Crystal  Symmetry  Case  Method  Remark  Result
the reaction MoOCl4* → MoOCl3* + Cl* on Mo(110) precovered with 23.2 B per nm²  -  1.12 nm² cell  rev-vdW-DF2  this method missed its lab check on clean surfaces' barriers; an adsorbed state may be short-lived  energy barrier for the surface reaction from the adsorbed initial state 0.20 eV
ZnInGaO4  R3m  Cr on Ga's site, ordered model, charge +1, 2 unpaired electrons, no free-carrier scattering, 1e20 defects/cm³  r2SCAN + T-matrix and Boltzmann transport  this method missed its lab check on dopants that give free carriers; the defect's scattering is probably a little low; leaves out scattering by the defect's spin or reorientation; the real, disordered material conducts heat much less well  lattice thermal conductivity perpendicular to the c axis at 300 K 26.2 W/mK; κ_L ∥ c at 300 K 19.3 W/mK
NH on hydroxylated α-quartz SiO2(0001) with 9.7 geminal (Q2) silanols per nm²  -  coverage 0.70 per nm², reacted: NOH2 (with OH from the surface, on Si)  RPBE-D3//r2SCAN+rVV10  the same calculation in r2SCAN+rVV10 missed its lab check; other products may be lower  energy change on reactive adsorption of the gas-phase molecule (negative if exothermic) -1.29 eV
BCl3 on Si(100)-(2×1) bearing an OH–H pair on every dimer in the same-side (non-alternating) arrangement along the row  -  adsorbed without dissociation, 0.85/nm²  r2SCAN+rVV10  at best metastable, as a reacted form is lower in r2SCAN+rVV10  adsorption-induced change in vacuum level, ΔE_vac 0.85 eV
amorphous Si3N4 with 4.3 NH2 and 4.3 NH per nm²  -  reaction N-H* + HfCp(NMe2)3 → N-Hf(C5H5)(NMe2)2* + HNMe2 (HfCp(NMe2)3 = (cyclopentadienyl)tris(dimethylamido)hafnium) at a full inhibitor layer of methanesulfonic acid (bound by MeSO3H + NH2* → CH3SO3* + NH3; 3.4 per nm²), 1.16 nm² cell, gas at 10 Pa  transition-state theory on rev-vdW-DF2//r2SCAN+rVV10  not checked against measurements; a spectator ligand has slipped on or left its metal; from a constrained structure, not a true saddle; its edge-sharing tetrahedra may be unusually reactive; one patch of a glass that a learned potential made; the slab has a lower form; with estimated vibrations  log10(net TOF / s⁻¹) at 150 °C, without competing reactions -29.9; log10(net TOF / s⁻¹) at 250 °C, without competing reactions -25.0; log10(net TOF / s⁻¹) at 350 °C, without competing reactions -21.6
a-HfO2 slab with 6.7 surface OH per nm²  -  reaction O-H* + Hf(OtBu)4 → O-Hf(OtBu)3* + tBuOH (Hf(OtBu)4 = tetrakis(tert-butoxo)hafnium) at a full inhibitor layer of acetic acid (bound by AcOH + OH* → C2H3O2* + H2O; 6.7 per nm²), less one molecule per cell,, 1.19 nm² periodic slab, gas held at 10 Pa  transition-state theory on HSE06-D3(BJ)//r2SCAN+rVV10  not checked against measurements; a higher saddle may lie on the way; a surface atom is drawn up, over an unknown barrier; an unconfirmed saddle; one patch of a glass that a learned potential made; with estimated vibrations  log10(k_rev/s⁻¹) at 250 °C 9.7; log10 of the reaction probability at 250 °C -13.2
S + Ca system (two neutral atoms in free space)  -  lowest state found, classical two-body scattering using the repulsive portion of V(R), COM collision energy  scalar-relativistic CCSD(T)  not checked against measurements; less sure, as one determinant describes the pair poorly  elastic momentum-transfer cross section Q_m at 100 eV 3.40 Å²; elastic momentum-transfer cross section Q_m at 300 eV 1.97 Å²; elastic momentum-transfer cross section Q_m at 1000 eV 0.867 Å²; elastic momentum-transfer cross section Q_m at 3000 eV 0.377 Å²
dissociation of adsorbed N2H4 into adsorbed NH2NH and H on Ru(0001) with 1.3 preadsorbed Cp ligands per nm²  -  in-plane cell area 1.59 nm²  rev-vdW-DF2  -  nitrogen-hydrogen distance in the activated complex (bond being broken) 1.49 angstrom; abs(ν_imag) at the TS, rigid slab 1127 1/cm; net Bader charge of the adsorbate at the transition state -0.22 e; zero-point energy correction to the forward activation energy -0.24 eV